First-principles data

Task: estimate the MACE-MPA-0 (machine-learned potential) result for Br substituting for O (4-fold site) in Ti4O5 (I4/m) (1 in 20).
Answer: energy of substitution 5.14 eV

Task: estimate the N12 result for Ba4CuF4FeO4 (Cmmm) (remark: doubtful: it includes the strain energy of another functional's geometry).
Answer: E_form -2.64 eV per atom

Q: What does DFT (PBEsol) give for Pd4NiPt4 (I4/mmm)?
A: The volume per atom is 14.4 Å^3/atom.

Q: What does rVV10 give for O2SrTl2 (R-3m)?
A: The volume per atom is 21.4 Å^3/atom.

Task: estimate the DFT (LDA) result for a substitutional Zn impurity at the Co site in CoIrLaSi2 (I-4m2) (1 of 5 replaced) (remark: doubtful: it includes the strain energy of another functional's geometry).
Answer: energy of substitution 1.08 eV

Task: estimate the r²SCAN+D3(BJ)-ATM result for the (001) surface of Al2VO5 (Cmcm) (9.6 Å film) (remark: doubtful: it includes the strain energy of another functional's geometry).
Answer: surface energy γ 1.10 J/m^2

Q: What does hybrid DFT (HSE06) give for the (010) surface of PdPt3V2 (Cmmm) (11.4 Å thick film) (remark: doubtful)?
A: The workfunction is 4.87 eV.

Q: What does hybrid DFT (HSE06) give for a substitutional In impurity at the Pd site in Ba8CuPd3 (R-3m) (1 of 6 replaced) (remark: doubtful: it includes the strain energy of another functional's geometry)?
A: The energy of substitution is 1.44 eV.